When He in an interstitial position (He_i) in Hf9C4N6 [P-1] is calculated with DFT-r2SCAN, the binding energy of an extra helium atom to the host lattice is -0.65 eV, the volume occupied by a single inserted He atom is 1.5 Å³ and the change in total magnetization of the cell upon insertion of one He atom is 0.00 μB. We ran DFT-r2SCAN on He in an interstitial position (He_i) in Ti7Nb2C6Sb2 [C2/m] and found that its binding energy of an extra helium atom to the host lattice is -0.88 eV, its volume occupied by a single inserted He atom is 1.8 Å³ and its change in total magnetization of the cell upon insertion of one He atom is 0.00 μB. When He in an interstitial position (He_i) in scandium rhodium germanide (ScRh3Ge2) [P63/mmc] is calculated with DFT-r2SCAN, the binding energy of an extra helium atom to the host lattice is -2.73 eV, the volume occupied by a single inserted He atom is 7.5 Å³ and the change in total magnetization of the cell upon insertion of one He atom is 0.00 μB. When He in an interstitial position (He_i) in zirconium selenide (Zr2Se) [Pnnm] is calculated with DFT-r2SCAN, the binding energy of an extra helium atom to the host lattice is -1.91 eV, the volume occupied by a single inserted He atom is 5.7 Å³ and the change in total magnetization of the cell upon insertion of one He atom is 0.00 μB. When He in an interstitial position (He_i) in Cs3W2Si2N8 [P-4m2] is calculated with DFT-r2SCAN, the binding energy of an extra helium atom to the host lattice is -0.01 eV, the volume occupied by a single inserted He atom is 0.2 Å³ and the change in total magnetization of the cell upon insertion of one He atom is 0.00 μB. We ran DFT-r2SCAN on interstitial He in Lu4Al2C5 [P-1] (remark: in a cell of 44 atoms) and found that its binding energy of an extra helium atom to the host lattice is -1.04 eV and its volume occupied by a single inserted He atom is 2.6 Å³. When He in an interstitial position (He_i) in HfPd2 intermetallic [I4/mmm] is calculated with DFT-r2SCAN, the binding energy of an extra helium atom to the host lattice is -3.09 eV, the volume occupied by a single inserted He atom is 9.5 Å³ and the change in total magnetization of the cell upon insertion of one He atom is 0.00 μB. We ran DFT-r2SCAN on He in an interstitial position (He_i) in scandium hafnium nitride (Sc3HfN4) [Cmmm] and found that its binding energy of an extra helium atom to the host lattice is -3.41 eV, its volume occupied by a single inserted He atom is 5.0 Å³ and its change in total magnetization of the cell upon insertion of one He atom is 0.00 μB. We ran DFT-r2SCAN on He in an interstitial position (He_i) in calcium rhodium phosphide (CaRh2P) [Cmcm] and found that its binding energy of an extra helium atom to the host lattice is -1.95 eV, its volume occupied by a single inserted He atom is 4.4 Å³ and its change in total magnetization of the cell upon insertion of one He atom is 0.00 μB. When He in an interstitial position (He_i) in sodium palladium platinum silicide (NaPd2Pt6Si6) [Cmm2] is calculated with DFT-r2SCAN (remark: in a cell of 15 atoms), the binding energy of an extra helium atom to the host lattice is -0.36 eV and the volume occupied by a single inserted He atom is 1.5 Å³. We ran DFT-r2SCAN on He in an interstitial position (He_i) in potassium scandium zirconium nitride (KSc6Zr2N9) [P-3m1] (remark: in a cell of 54 atoms) and found that its binding energy of an extra helium atom to the host lattice is -1.20 eV and its volume occupied by a single inserted He atom is 3.5 Å³. When He in an interstitial position (He_i) in lutetium osmium gallium silicide (Lu6Os6Ga16Si) [R3m] is calculated with DFT-r2SCAN, the binding energy of an extra helium atom to the host lattice is -0.52 eV, the volume occupied by a single inserted He atom is 5.0 Å³ and the change in total magnetization of the cell upon insertion of one He atom is 0.00 μB.